DFT results

GaAl2InO6 [R3, rhombohedral], neutral Ga-on-In antisite defect, 40-atom supercell, referenced to the pure elements | LDA (remark: doubtful: it includes the strain energy of another functional's geometry) | E_f: -0.73 eV